DFT results

Compound  Case  Theory  Remark  Total energy of the corresponding bulk phase relative to the bulk m-phase (P21/c) [meV per cation]
c-HfO₂ (111) slab in vacuum (Fm-3m, 4 cation layers)  bare, held to its symmetry  HSE06 on r2SCAN+rVV10 geometries  not checked against measurements  237.2
free-standing (011) slab of polar orthorhombic (Pca21) ZrO₂ with 8 cation layers  polar axis c, 1×2 cell, with 3 × (F⁻ added on the positive face and O replaced by F on the negative face) per 76 Å² cell  LDA on r2SCAN+rVV10 geometries  not checked against measurements  40.1